Calculated properties

## intermetallic YFeRh$_4$Ga$_2$ in P4/mmm, #123
r²SCAN results
D(E$_F$): 0.36 per eV per atom

## titanium copper tin nitride Ti$_4$CuSnN$_2$ in P-6m2, #187
r²SCAN results
D(E$_F$): 0.35 per eV per atom

## intermetallic CaAu$_2$Ga$_5$ in C2/m, #12
r²SCAN results
D(E$_F$): 0.34 per eV per atom

## titanium vanadium platinum carbide Ti$_2$VPtC in P4/mmm, #123
r²SCAN results
D(E$_F$): 0.52 per eV per atom

## lanthanum nickel platinum silicide La$_2$NiPt$_3$Si$_4$ in P-4m2, #115
r²SCAN results
D(E$_F$): 0.54 per eV per atom

## strontium yttrium platinum phosphide SrYPt$_2$P$_2$ in P-3m1, #164
r²SCAN results
D(E$_F$): 0.18 per eV per atom

## ZrTa2 in Fd-3m
r²SCAN results
D(E$_F$): 1.88 per eV per atom

## MgCu4Ge2 in R-3m
r²SCAN results
D(E$_F$): 0.31 per eV per atom

## yttrium cobalt antimonide YCo$_2$Sb$_2$ in P4/nmm, #129
r²SCAN results
D(E$_F$): 0.52 per eV per atom

## intermetallic Sr$_3$Ca$_{12}$La in P4/mmm, #123
r²SCAN results
D(E$_F$): 1.03 per eV per atom

## yttrium copper selenide Y$_8$CuSe$_7$ in Fm-3m, #225
r²SCAN results
D(E$_F$): 0.55 per eV per atom

## intermetallic Ni$_3$Pd$_{12}$Zn in P4/mmm, #123
r²SCAN results
D(E$_F$): 1.20 per eV per atom

## stibiopalladinite (Pd$_5$Sb$_2$)
r²SCAN results
D(E$_F$): 0.32 per eV per atom

## intermetallic ZrNiAuAl in P6$_3$mc, #186
r²SCAN results
D(E$_F$): 0.48 per eV per atom

## intermetallic BaMgAg in P-62m, #189
r²SCAN results
D(E$_F$): 0.80 per eV per atom

## TiNi5Al2 in I4/mmm
r²SCAN results
D(E$_F$): 0.34 per eV per atom